[r2SCAN] Ca3SeC3(11-20) [P-6m2], 4.0 Å film: surface energy = 0.69 J m⁻²
[BEEF-vdW] Hg2Zn3Se2Te3(11-20) [R3m], 4.3 Å film (remark: doubtful: it includes the strain energy of another functional's geometry): surface energy = 0.18 J m⁻²
[r2SCAN] HfTaVC2 [R3m], (11-20) surface, 4.7 Å film: surface energy = 3.16 J m⁻²
[PET-MAD-S 1.6 (machine-learned potential)] AgCd2AlSe4 [I-42m], (100) surface, 12.0 Å film: surface energy = 0.58 J m⁻²
[SevenNet-l3i5 (machine-learned potential)] Rh3Al4 [R-3m], (10-11) surface, 10.7 Å film: surface energy = 1.70 J m⁻²
[PBEsol] Ir3Pt [P4/mmm], (110) surface, 7.7 Å film: surface energy = 3.03 J m⁻²
[HSE03] ZrPd2Ag [P4/mmm], (110) surface, 9.7 Å film (remark: doubtful: it includes the strain energy of another functional's geometry): surface energy = 1.31 J m⁻²
[r2SCAN+SOC] Ti5InBi2 [I4/mcm], (101) surface, 12.0 Å film (remark: doubtful: it includes the strain energy of another functional's geometry): surface energy = 1.22 J m⁻²
[r2SCAN] B4P3As [P3m1], (11-20) surface, 8.1 Å film: surface energy = 1.57 J m⁻²
[TM] YPo(001) [Fm-3m], 6.2 Å film (remark: doubtful: it includes the strain energy of another functional's geometry): surface energy = 0.23 J m⁻²
[MACE-MPA-0 (machine-learned potential)] Mg5Au6Ga(001) [Immm], 6.9 Å film: surface energy = 0.75 J m⁻²
[rigid-ion Morse (force field)] Sr5CaO6(010) [C2/m], 5.4 Å film: surface energy = 1.09 J m⁻²
[PBEsol] Au4GaSnSb2(100) [I4/mmm], 14.0 Å film: surface energy = 0.49 J m⁻²
[r2SCAN+SOC] Ru2CuAl3(001) [Pmma], 12.6 Å film: surface energy = 1.51 J m⁻²
[r2SCAN] Ni8P(101) [I4/mmm], 9.4 Å film (remark: doubtful): surface energy = 2.35 J m⁻²
[r2SCAN] Au3Cu(110) [Pmmm], 6.1 Å film: surface energy = 1.16 J m⁻²
[PBEsol] SrNi2Si2N(100) [I4/mmm], 5.7 Å film: surface energy = 1.58 J m⁻²
[r2SCAN] CrAsTe(001) [P213], 6.3 Å film (remark: doubtful: it includes the strain energy of another functional's geometry): surface energy = 0.63 J m⁻²
[r2SCAN] V4W3 [I4/mmm], (001) surface, 10.6 Å film: surface energy = 4.01 J m⁻²
[r2SCAN] Ca2CdSbBi [Cmc21], (100) surface, 7.0 Å film: surface energy = 0.79 J m⁻²
[r2SCAN] PtAu(110) [P4/nmm], 7.9 Å film: surface energy = 1.56 J m⁻²
[r2SCAN] MgSc2O [R3m], (11-20) surface, 8.0 Å film: surface energy = 1.17 J m⁻²
[PBEsol+D3(BJ)] CsSnBi [P63mc], (10-10) surface, 4.0 Å film (remark: doubtful: it includes the strain energy of another functional's geometry): surface energy = 0.46 J m⁻²
[rev-vdW-DF2] Li4BaAs2 [R-3m], (10-11) surface, 11.4 Å film (remark: doubtful: it includes the strain energy of another functional's geometry): surface energy = 0.60 J m⁻²
[PBEsol] ScPtNiSn(110) [F-43m], 4.5 Å film: surface energy = 1.24 J m⁻²
[HSE06] InCu3O2(110) [Cmce], 11.4 Å film (remark: doubtful: it includes the strain energy of another functional's geometry): surface energy = 0.53 J m⁻²
[LDA] L21 MnCu2Al(110), 6.2 Å film (remark: doubtful: it includes the strain energy of another functional's geometry): surface energy = 1.91 J m⁻²
[r2SCAN] Ba6PtAs2(010) [C2/m], 9.2 Å film (remark: doubtful: it includes the strain energy of another functional's geometry): surface energy = 0.48 J m⁻²
[r2SCAN] La2Ni2GeSi(11-20) [P-6m2], 6.1 Å film: surface energy = 1.39 J m⁻²
[r2SCAN] SrZnBiH(11-20) [P3m1], 6.7 Å film: surface energy = 0.56 J m⁻²
[MACE-MPA-0 (machine-learned potential)] silver metagermanate (Ag2GeO3) [Cmc21], (100) surface plane, 9.7 Å film: surface energy = 0.19 J m⁻²
[PBEsol+D3(BJ)] Ba2AuN(11-20) [R3m], 7.9 Å film (remark: doubtful: it includes the strain energy of another functional's geometry): surface energy = 0.80 J m⁻²